First-principles data

* ScPdSi, film, in (11-20) orientation,, ca. 11 Å thick, in the ordered crystal's own setting: HSE06 hybrid DFT mean density of states in a window of roughly ±0.2 eV centred on EF 0.317 states/eV per atom
* VWGeSi3 (P4mm): r2SCAN meta-GGA cell length a 3.198 Å, lattice parameter c 7.877 Å
* Pb4AsI5 (C2/m): HSE06 hybrid DFT computed minimum direct band gap 1.265 eV
* SnNi2Se3 (P-3m1), (0001)-oriented surface, film 10.1 angstroms in thickness: r2SCAN-L electron work function 4.6 eV
* IrCo2Ag (R-3m), (11-20)-oriented surface, film 4.0 angstroms in thickness: GGA-PBEsol mean density of states in a window of roughly ±0.2 eV centred on EF 1.065 states/eV per atom, spin polarisation near the Fermi level -37.54 %, maximum local spin moment 1.911 Bohr magnetons
* AgCd2GaSe4 (Fmm2): HSE06 hybrid DFT cell length a 8.615 Å, b-axis length 8.614 Å, lattice parameter c 11.66 Å, D_calc 5.514 g/cm³, average distance from each atom to its closest neighbor 2.513 Å, mean bond length at the Ga site for 4-fold coordination 2.423 Å [measured: AgCd2GaSe4 (orthorhombic wurtzite superstructure): density 5.763 g/cm³ (calculated from lattice parameters)]
* MgBi2Te4 (R-3m), freestanding sheet, 1L: HISS computed band gap 1.8 eV
* cobalt (P6/mmm), (0001)-oriented surface, film 8.8 angstroms in thickness: r2SCAN meta-GGA magnetization M 1.9 μB per atom
* HfAg3S4 (P-43m), neutral S vacancy, 32-atom cell, from the pure elements: HSE06 hybrid DFT (remark: doubtful: it includes the strain energy of another functional's geometry) formation energy E_f 0.7 eV
* YAu2 (I4/mmm), Cd replacing Au, site fraction 1/18: HSE06 hybrid DFT ΔE_sub 0.8 eV
* Co5Ni3Si4 (Pm), Ge replacing Si (site 4 of 4), site fraction 1/8: HSE06 hybrid DFT ΔE_sub 0.9 eV
* tritin tetroxide (Pbam): HSE06 hybrid DFT computed largest energy gap near the Fermi level 1.684 eV, computed electronic gap between occupied and empty levels 1.684 eV [measured: Sn3O4 (phase not stated): optical gap 2.62 eV (hydrothermally grown microspheres)]
* ZrTeS4 (C2/m), freestanding sheet, 3 layers thick: GLLB-SC computed minimum direct band gap 1.951 eV
* Al5As2Sb3 (Cm), (010) surface, 4.2 Å film: rev-vdW-DF2 computed minimum direct band gap 1.808 eV
* Zr2SSe3, As substituting for Se (site 3 of 3) in a sheet, 1 in 18: r2SCAN meta-GGA (remark: doubtful) electron work function 6.2 eV
* Mn3Co (P63/mmc), Mo replacing Mn, site fraction 1/18: GGA-PBEsol mean density of states in a window of roughly ±0.4 eV centred on EF 1.137 states/eV per atom